Simulation summary

1. Cd6ZnSe3Te4 [Cm]: PET-OMat-S (machine-learned potential) enthalpy of formation -0.53 eV/atom
2. Pu2Zn3Ga [R-3m]: TM (remark: doubtful: it includes the strain energy of another functional's geometry) enthalpy of formation -0.41 eV/atom